DFT results

When AlGa3Sb3Bi [Pmm2] is calculated with PBEsol, the transverse sound velocity v_t of the polycrystalline aggregate is 2.145 km s⁻¹ and the Debye temperature Θ_D from the average sound velocity is 230.1 K. We ran PBE on Ta2HfC3 [I4/mmm] and found that its volume per atom is 11.6 Å3/atom.